Calculated properties

We ran DFT-PBE on AlN6Sc5(1 0 0) [C2/m] (14.1 Å film) and found that its electron affinity (EA) is 2.96 eV.